Simulation summary

formula & space group & method & density of states within about 0.2 eV of the Fermi energy [states/eV per atom] & spin polarization near E_F [%] & maximum site-projected spin moment [μ_B] \\
\hline
trigonal AgRuTaO6 & P312 & PBEsol & 0.456 & 17.20 & 1.173 \\